DFT results

Within PET-MAD-S 1.6 (machine-learned potential), VZnBi intermetallic (space group I4/mmm, tetragonal) is found to have a mean atomic volume of 19.2 Å³ per atom.
Within hybrid DFT (HSE06), Zr3Rh2PdAlIn2 (space group Amm2) is found to have a mean atomic volume of 18.4 Å³ per atom.
Within rev-vdW-DF2, Pt₂S₃ (platinum sesquisulfide) (space group R3̄m, rhombohedral) (at 1.5 GPa) is found to have a mean atomic volume of 17.3 Å³ per atom.
Within SevenNet-0 (machine-learned potential), GaLuH₄F₂ (space group I4/mmm, tetragonal) is found to have a mean atomic volume of 14.5 Å³ per atom.